sulfur at the coincidence-lattice interface of ruthenium (0001) with the nitrogen-terminated (111) face of TiN, one solute atom per 1.01 nm², matched at 16:13 surface cells, rotated by 13.9°, TiN strained by 0.3% and 0.3% by r2SCAN meta-GGA (remark: not checked against measurements; an idealized interface, with no sites tried inside the TiN) → solute segregation energy to the free TiN fracture surface relative to a substitutional site in bulk Ru (negative if bound) -1.53 eV
Ni_W–H_ad defect pair in a free-standing trigonal-prismatic (2H) WS₂ monolayer by HSE06 hybrid DFT (remark: the spin is unsure; may be a broken-symmetry spin state; such sites, shapes and spins missed their lab check) → net spin magnetic moment (q = +1) 0.0 Bohr magnetons
diamond-cubic Ge (Fd-3m), interstitial Mn, at the measured lattice, charge +1, spin 2, about C3v symmetry, nucleus: Ge with 4 Ge at 2.45 Å, 4.91 Å from the atom with the most spin by HSE06 hybrid DFT → Voronoi spin population of the atom 0.004 electrons, s contribution to the site's PAW-sphere spin magnetisation -0.004 electrons, N_p↑ − N_p↓ in the atom's PAW sphere 0.002 electrons, N_d↑ − N_d↓ in the atom's PAW sphere 0.001 electrons
bixbyite In2O3 (Ia-3), Se on O's site, charge +4, Se relaxed off the site, like an interstitial beside a vacancy, no free-carrier scattering, 1e20 defects/cm³ by HSE06 (partly with r2SCAN force constants) + T-matrix and Boltzmann transport (remark: the same calculation in r2SCAN missed its lab check on dopants that give free carriers; the defect's scattering is probably a little low) → mean inverse phonon lifetime at 0.5 THz from defect-induced force-constant changes alone 0.65 ns⁻¹, mean inverse phonon lifetime at 1 THz from defect-induced force-constant changes alone 15 ns⁻¹, mean inverse phonon lifetime at 1.5 THz from defect-induced force-constant changes alone 170 ns⁻¹, mean inverse phonon lifetime at 2 THz from defect-induced force-constant changes alone 270 ns⁻¹, mean inverse phonon lifetime at 3 THz from defect-induced force-constant changes alone 210 ns⁻¹, mean inverse phonon lifetime at 4 THz from defect-induced force-constant changes alone 200 ns⁻¹
hydroxylated anatase TiO2(001), with 4.7 terminal OH per nm², C atom (in C4H10AlO; bonded to 3 H and C; one of 2 alike) of the adsorbed product of the step O-H* + AlMe2(OiPr) → O-AlMe(OiPr)* + CH4, coverage 0.78 per nm² by HSE06 ΔSCF on r2SCAN+rVV10 geometries (remark: its lab check passed, but had no case like this; the real surface's full reconstruction is left out; the product may have lower forms) → C 1s core-level binding energy (CLBE, from the surface's pre-adsorption vacuum level, aligned to one measured peak) 289.97 eV
dissociation of adsorbed RhF₄ into adsorbed RhF₃ and F on Al/Rh-terminated RhAl(110) with 7.9 preadsorbed C atoms per nm², 1.01 nm² cell by r2SCAN+rVV10//rev-vdW-DF2 (remark: the same calculation in rev-vdW-DF2 missed its lab check on clean surfaces' barriers; the surface itself rearranges; a bond is so stretched that an adsorbate may be little more than its pieces; the layer rearranges into a lower form than its reference; an adsorbed state may be short-lived; the layer rearranges into a higher form than its reference, and a lower one may exist; the layer has a lower arrangement that the search missed; counts from the reactant's rearranged layer; may include a further rebuilding of the surface; the layer is metastable; no saddle was found on the path; further bonds break past the saddle) → maximum energy along the proposed path relative to the separately adsorbed products 1.85 eV
monoclinic zirconia, Nb–vacancy complex (Nb_Zr–V_O), charge -1, spin 1, on the O site with 4 Zr at a mean 2.21 Å, about C1 symmetry, nucleus: Zr with 6 O at 2.08 to 2.20 Å, 3.31 Å from the atom with the most spin by r2SCAN on HSE06 geometries (remark: hardly checked against measurements for such a metal; the isotropic part is numerically unsure by about 3 MHz; the isotropic part lacks core polarization; in a test radical the isotropic part was over 25% off the all-electron value) → isotropic component of the ⁹¹Zr hyperfine tensor 9.46 MHz
I-substituted ZnTe (F-43m, Te-site dopant fraction 6.25%, dopant concentration 1.1×10²¹ cm⁻³), periodic array of neutral dopants, at the undoped r2SCAN+rVV10 lattice, no spin-orbit coupling by r2SCAN meta-GGA (remark: the same calculation in HSE06 missed its lab check) → calculated change in the gap between the host-like VBM and CBM on doping 0.003 eV
BH₃ adsorbed on the (111) surface of Rh precovered with 2.5 Me-amd per nm², 1.57 nm² cell, Me-amd: N,N'-dimethylacetamidinate by optB88-vdW//rev-vdW-DF2 (remark: the same calculation in rev-vdW-DF2 missed its lab check on clean surfaces) → adsorption energy (negative values indicate binding) -2.46 eV
aqueous ligand substitution [TeO(H₃SiO₄)(OH)₄]⁻ + H₄SiO₄ → [TeO(H₃SiO₄)₂(OH)₃]⁻ + H₂O, ligand, in any protonation state: silicate by r2SCAN-D4/SMD//B3LYP-D4 with 12 explicit outer waters (remark: not checked against measurements, and ωB97M-V/SMD's mean absolute error on binding constants is 2.5 log units) → decimal logarithm of the equilibrium constant K at 25 °C 0.7
clean Cu(111), Si atom (bonded to 3 F, and to Cu of the surface) of intact adsorbed SiF3, coverage 1.14 per nm² by r2SCAN on r2SCAN+rVV10 geometries → ground-state q_Bader(Si) 2.44 e, Bader charge on core-ionised Si, counting the hole's positive charge 2.27 e, gain in QTAIM electron population of the adsorbate due to the core hole (exaggerates the charge transfer) 0.91
hafnon (hafnium silicate), substitutional Bi impurity at the Hf site, charge 0, spin 1/2, about D2d symmetry, nucleus: Hf with 8 O at 2.09 to 2.26 Å, 6.6 Å from the atom with the most spin, mean of 4 alike by r2SCAN on HSE06 geometries (remark: the isotropic part lacks core polarization) → isotropic hyperfine coupling constant of ¹⁷⁷Hf 4.31 MHz, ¹⁷⁷Hf anisotropic hyperfine parameter b (A∥ = a + 2b) 0.38 MHz
a-SiO₂ with 4.1 OH/nm², reaction O-H* + O-AlBr2* → (O)2AlBr* + HBr (later ligand exchange; following O-H* + AlBr3 → O-AlBr2* + HBr; the grafted Al is bonded to one O and one OH of the surface), 1.45 nm² cell by ωB97M-V//r2SCAN+rVV10 (remark: r2SCAN+rVV10 missed its lab check on barriers; one patch of a glass that a learned potential made) → reaction barrier 1.36 eV
rutile germanium dioxide (P4₂/mnm), substitutional Pd impurity at the Ge site, charge -1, spin 1/2, about C2h symmetry, nucleus: O with 2 Ge at 1.84 to 1.86 Å and 1 Pd at 1.99 Å, 1.99 Å from the atom with the most spin, mean of 2 alike by r2SCAN on HSE06 geometries (remark: in a test radical the isotropic part was over 25% off the all-electron value) → Fermi contact hyperfine coupling a_iso of ¹⁷O -33.3 MHz, ¹⁷O anisotropic hfi parameter (A∥ − a)/2 -5.11 MHz
the gas-phase ligand exchange ZrF4 + SiH2Cl2 → ZrHF3 + SiHCl2F by CCSD(T)//ωB97X-D3(BJ) (remark: not checked against measurements) → molar reaction enthalpy Δ_rH at T = 298 K 75.8 kJ/mol
SiHCl₃* → SiHCl₂* + Cl* on Si-terminated IrSi(011) (b < a < c) with 7.6 Si nm⁻² preadsorbed, 1.57 nm² cell by rev-vdW-DF2 (remark: this method missed its lab check on clean surfaces' barriers; the saddle is mainly another motion than the bond's breaking) → activation energy (E_a) relative to the adsorbed reactant state 0.37 eV, saddle-point energy with respect to the gaseous reactant -0.09 eV
zinc blende boron arsenide, substitutional Cr impurity at the B site, in its lowest form at each charge by HSE06 hybrid DFT (remark: a charge isn't stable at this strain; not checked against measurements) → formation energy shift for q = +1 at E_F = E_V under +2% in-plane biaxial strain on (001), energetically preferred orientation -262 meV
SiH(CH₃)₃ adsorbed on a (111) iridium surface already carrying 3.1 acetylacetonate groups per square nanometer, 1.61 nm² cell, acac: acetylacetonate by rev-vdW-DF2 (remark: the layer has a lower arrangement that the search missed; the search may have missed a lower arrangement of the layer) → net charge of the adsorbed species by Bader analysis 0.00 e, Δφ on adsorption 0.15 eV, largest harmonic frequency of the adsorbed species 3017 cm⁻¹
GaAl3P4 (P-43m), Ni on Al's site, an ordered alloy by r2SCAN meta-GGA (remark: this charge state isn't settled) → Q_Bader(Ni), q = +1 0.38 e
gallium antimonide (F-43m), Mg on Ga's site at the Ga core of the 90° Shockley partial, Burgers vector 1/6⟨112⟩, line along ⟨110⟩, glide plane (111), core structure: glide set, with the double-period reconstruction, one defect per 17.3 Å of line by HSE06 on r2SCAN geometries (remark: the same calculation in r2SCAN missed its lab check in Si; includes the potential of a charged line, which depends on the cell; an electronic state is unsure) → defect–dislocation interaction energy at defect charge q = -1, with attraction counted as positive 0.20 eV
h-boron nitride, Be–N complex (Be_B–N_B), at the measured lattice, charge 0, spin 1/2, about Cs symmetry, nucleus: Be with 3 N at 1.53 to 1.59 Å, part of the defect, 2.55 Å from the atom with the most spin by r2SCAN on HSE06 geometries → A_iso(⁹Be) 1.20 MHz, ⁹Be anisotropic hyperfine parameter b (A∥ = a + 2b) -0.48 MHz, C_Q(⁹Be) 2.22 MHz, Voronoi spin population of the atom 0.010 electrons
amorphous indium gallium zinc oxide with an atomic ratio of In:Ga:Zn = 3:1:1, Zn atom (with a share of the trapped electrons; neighbours O at 1.96, 1.97 and 2.18 Å; nearest metal Zn at 2.51 Å; 1.55 Å from the defect) at an O vacancy with one H 2.1 Å away (charge -1; as H on metal; the missing O was bonded to 1 In and 3 Zn; the metals nearest to the vacant site are Zn at 1.6 Å, Zn at 1.9 Å, In at 2.0 Å, Zn at 2.7 Å and Zn at 3.3 Å) by r2SCAN ΔSCF (remark: not checked against measurements; a learned potential made the glass; it may ionize in a larger cell; metals trap two of the electrons, and in HSE06 such forms are almost never as stable as charge +1; without the cell's charged background, about 0.2 eV higher per unit of positive charge) → Zn 2p XPS binding energy shift vs. the mean over Zn atoms in the defect-free film 0.01 eV
ceria (CeO2) (Fm-3m), Sc on Ce's site next to a vacancy of O, charge +1 by r2SCAN meta-GGA → Bader effective charge of an individual Ce atom at a distance of 4.7 Å from the defect center 2.39 e, Bader effective charge of an individual Ce atom at a distance of 4.8 Å from the defect center 2.39 e, average Bader charge of 3 Ce atoms 4.9 Å from the defect center 2.39 e, Bader effective charge of an individual Ce atom at a distance of 5.6 Å from the defect center 2.39 e, Bader effective charge of an individual Ce atom at a distance of 5.7 Å from the defect center 2.39 e
Re atom dissolved interstitially in amorphous Ti₄₇N₃₃O₂₀, relaxed from the largest voids, mean over sites by r2SCAN meta-GGA (remark: a learned potential made the glass) → Bader charge of Re at its equilibrium site -0.31 e, atoms-in-molecules (AIM) volume of Re at its stable site 20.7 Å³, Re magmom, relaxed site 0 Bohr magnetons, relaxed NN distance around Re 2.04 Å